- Mg2Pd3Ag3 [Pmmm]: DFT-r2SCAN energy of formation -0.39 eV per atom